Calculated properties

- gaseous [Sb(OtBu)3]2: PBE0-D3(BJ) closest Sb-O separation between the central atom and its ligands 1.941 Å, r_max(Sb–O), central atom to ligand 1.972 Å, IAO atomic charge at the Sb centre 1.42 e, atoms-in-molecules (AIM) charge of the central Sb atom 1.93 e, separation of the two central atoms 3.954 Å
- gaseous [Sb(OSiMe3)3]2: PBE0-D3(BJ) closest Sb-O separation between the central atom and its ligands 1.928 Å, r_max(Sb–O), central atom to ligand 1.963 Å, IAO atomic charge at the Sb centre 1.50 e, atoms-in-molecules (AIM) charge of the central Sb atom 2.01 e, separation of the two central atoms 3.814 Å